First-principles data

r²SCAN predicts that vacancy-assisted Fe migration in PtAl2 in Fm-3m (substitutional on the Al site, paired with V_Al) (remark: not checked against measurements; activation energies built on it missed their lab check) has an activation energy for migration in three dimensions of 0.99 eV and a highest transition-state energy among the impurity hops, referenced to the ground-state impurity–vacancy complex of 0.89 eV.